the Ti4Ta4W3 (110) surface in C2/m, no. 12 (13.4-Å-thick slab) was studied in HSE, where its electronic density of states near the Fermi level (within about 0.2 eV) equals 0.779 states/eV per atom.
A neutral aluminum monovacancy (12-fold site) in Hf3CrAl2C2 in P3m1, no. 156 (cell size N_atoms = 32) was studied in GGA-PBEsol, where its electronic density of states near the Fermi level (within about 0.4 eV) equals 0.548 states/eV per atom, its spin polarization near E_F equals 0.56 %, its total spin magnetic moment of the cell equals 0.676 μB and its maximum site-projected spin moment equals 0.111 μB.